Simulation summary

formula	system	method	remark	Franck–Condon energy EFC in final charge state +1, from the ground-state geometry of initial charge state +2 [eV]
ZnSe	V(Se) defect, total spin moment of 0 μB in the +2 charge state and 1 μB in the +1 charge state	DD-r²SCAN	one charge is never the lowest (negative U); from an extrapolated curve; such values missed their lab check	0.82